{"formula": "HfSi2", "sg": "Cmcm", "case": "0.2 at.% excess Si", "xc": "r²SCAN + transition-state theory with r²SCAN vibrations", "remark": "this method missed its lab check on diffusion in compounds; a lower path may exist", "Arrhenius activation energy at 300 °C of the net-transport (not tracer) diffusivity of Hf (along b) [eV]": 6.36, "log10 of the net-transport (not tracer) diffusivity of Hf in cm²/s at 100 °C (along b)": -85.4, "log10 of the net-transport (not tracer) diffusivity of Hf in cm²/s at 300 °C (along b)": -55.4, "log10 of the net-transport (not tracer) diffusivity of Hf in cm²/s at 400 °C (along b)": -47.1, "prefactor of the net-transport (not tracer) diffusivity of Hf (along b) [cm²/s]": 3, "activation volume of the net-transport (not tracer) diffusivity of Hf (along b) [atomic volumes]": 1.03}